{"formula": "Sr1.875Ca1.125SiO", "sg": "Pnma, no. 62", "case": "random solid solution", "xc": "r2SCAN+rVV10", "formation energy [eV per atom]": -1.56}